Calculated properties

With HSE06 hybrid DFT, we obtain for interstitial C in monoclinic ZrO2 [P21/c] (charge -1, spin 1/2, about C1 symmetry, nucleus: Zr with 7 O at 2.13 to 2.33 Å and 1 C at 2.19 Å, 2.19 Å from the atom with the most spin) (remark: this charge is never the stable one) a net f spin on the atom (in its PAW sphere) of 0.001 electrons.

Calculations on the CH3CH2CH* → CH3CH2C* + H* step on the Ni-terminated δ-Ni2Si(100) slab (axes b < a < c) with rev-vdW-DF2 (remark: this method missed its lab check) yield an activation barrier from the adsorbed reactant of 0.69 eV.